DFT results

amorphous-phase InGaZnO4, Zn atom (neighbours O at 1.88, 1.94 and 1.97 Å; nearest metal Zn at 2.95 Å; 2.09 Å from the defect) at an O vacancy (charge +1; the missing O was bonded to 1 In, 1 Ga and 1 Zn; nearest metals In at 1.9 Å, Zn at 2.1 Å, Ga at 2.3 Å, In at 3.0 Å and In at 3.4 Å); LAK on r2SCAN geometries (remark: a learned potential made the glass; it may ionize in a larger cell; this form is never the stable one in HSE06); s-channel spin population in the atom's projector augmented-wave sphere: 0.022 electrons; p component of the local spin magnetization in the PAW sphere: 0.026 electrons; d-projected spin population within the atomic PAW sphere: 0.011 electrons